* K2YO2(01-11) surface (space group P-3m1): r²SCAN vacuum work function 2.20 eV